First-principles data

With r²SCAN on r²SCAN+rVV10 geometries, we obtain for a Cl atom (bonded to Hf; one of 4 alike) of gaseous hafnium tetrachloride (HfCl4) (gas phase, single molecule) a Bader atomic charge q(Cl) in the electronic ground state of -0.58 e and a final-state Bader charge of Cl, including the core-hole charge of 0.13 e.
Calculations on an added chlorine atom in amorphous WN (in one cell, at the most stable site, with nearby atoms W 2.43, W 2.58, N 2.79 Å away) with r²SCAN (remark: a most stable site has a host atom moved to another place, and a lower one may have been missed; a learned potential made the glass) yield a Cl Bader charge of -0.60 e, an approximate partial molar volume of chlorine (per atom) of 31.8 Å³ and a largest displacement magnitude among host atoms (on W) of 1.98 Å.
Calculations on a Cl atom (bonded to Mo, and to 3 Mo of the surface) of intact adsorbed MoO2Cl2 on Mo(110) (clean surface) (surface concentration Γ = 0.89 nm⁻²) with r²SCAN on r²SCAN+rVV10 geometries (remark: partly dissociated, with a bond stretched by over 18%; at best metastable, as a reacted form is lower) yield a Bader atomic charge q(Cl) in the electronic ground state of -0.64 e, a final-state Bader charge of Cl, including the core-hole charge of -0.12 e and a core-hole-induced increase in the adsorbate's Bader electron count (overestimates CT) of 0.61.
With r²SCAN on r²SCAN+rVV10 geometries, we obtain for a Cl atom (in Cl2H2HfN; bonded to Hf; one of 2 alike) of the adsorbed product of the step O-HfCl3* + NH3 → O-HfCl2(NH2)* + HCl (earlier: HfCl4 binds at O-H and loses Cl as HCl) on α-cristobalite SiO2 (101) with silanol number α_OH = 4.9 nm⁻² (single silanols) (surface concentration Γ = 0.61 nm⁻²) (remark: the product may have lower forms) a Bader atomic charge q(Cl) in the electronic ground state of -0.61 e, a final-state Bader charge of Cl, including the core-hole charge of 0.12 e, a core-hole-induced increase in the adsorbate's Bader electron count (overestimates CT) of 0.15 and a range (max − min) of Cl 2p3/2 shifts over like atoms in the initial-state approximation of 0.20 eV.